Compound & Symmetry & Case & Method & Remark & Change in unrelaxed cleavage energy per Y atom with respect to the pristine crystal [eV] & Maximum traction under rigid separation (estimated at the r2SCAN peak-traction opening) [GPa] & Relative change in maximum cleavage stress with respect to the pristine crystal, estimated at the separation where the r²SCAN traction peaks [%] \\
\hline
Ir & Fm-3m & decohesion at a (111) layer of yttrium atoms substituting for iridium, 3.91 Y atoms/nm² (1 per 4 primitive surface cells), charge-neutral supercell, cleaved between atomic layers 2.22 Å apart & r²SCAN+rVV10 on r²SCAN geometries & not checked against measurements & -0.72 & 38.9 & -13.7 \\